With r2SCAN+rVV10, we obtain for a free-standing (001) film of 7 cation layers cut from polar orthorhombic (Pca21) HfO2 (polar axis c, bare, faces named by its polarization as cut) (remark: not checked against measurements; the film left that phase as it relaxed, and what it became depends on the search) an excess stress per face along the cell's 5.01 Å edge (positive if tensile) of 0.44 N/m and a magnitude of the shear excess stress per face along the cell's 5.01 Å edge of 0.04 N/m.